When Fe4Rh15Ir (P4/mmm) is calculated with r2SCAN meta-GGA, the formation energy is -0.09 eV per atom.
We ran r²SCAN+rVV10 on Ho4Po3S4 (C2/m) and found that its formation energy is -1.89 eV per atom.
When K3NpF8 (I4/mmm) is calculated with r²SCAN+U, the formation energy is -3.37 eV per atom.
When Ru3Ir (P63/mmc) is calculated with r2SCAN meta-GGA, the formation energy is -0.06 eV per atom.